Computed values

According to r2SCAN molecular dynamics, the recoil ejection of Mo from the surface of initially bare Mo(110), then modified (added Cl: 4.8 per nm²) (kick along the outward normal to the Mo atom, which has 10 Mo-Mo and 2 Mo-Cl bonds to the surface and lies 1.82 Å below the highest atom, 0.84 nm² cell at 0 K, one trajectory after a recoil of 9.989 eV) has a Mo rise (t = 143.76 fs) of 3.50 angstrom, a Mo rise (t = 192.88 fs) of 4.03 angstrom and a Mo rise (t = 255.4 fs) of 4.53 angstrom.